Ga2SbSe (R-3m) was studied in DFT-r2SCAN, where its ΔEf equals -0.14 eV atom⁻¹. Within DFT-HSE06, kesterite Cu2ZnSnSe4 (I-4) is found to have a ΔEf of -0.53 eV atom⁻¹. In the lab, it shows a formation enthalpy of -391.91 kJ/mol (298 K, calorimetry from elements). Sc3S4 (I4/mmm) was studied in BEEF-vdW, where its ΔEf equals -1.96 eV atom⁻¹. In2GeS (I-42d) was studied in DFT-HSE06, where its ΔEf equals -0.29 eV atom⁻¹.